Simulation summary

non-crystalline InGaZnO4 formed by cooling at 270 kelvin per picosecond, Ga atom (bonded to 5 O at 1.87 to 2.10 Å), non-defective cell, melt-quench realization 7; LAK on r²SCAN geometries (remark: such values missed their lab check; a learned potential made the glass); ⁷¹Ga QCC (C_Q): -12.7 MHz
low quartz (SiO2), fluorine-germanium pair (F_O–Ge_Si), charge 0, spin 1/2, about C1 symmetry, nucleus: Si with 4 O at 1.60 to 1.61 Å, 3.17 Å from the atom with the most spin; PBEsol on HSE06 geometries (remark: the isotropic part lacks core polarization); A_iso(²⁹Si): -8.72 MHz; anisotropic HF interaction constant b for ²⁹Si (defined by A∥ = a + 2b): -1.40 MHz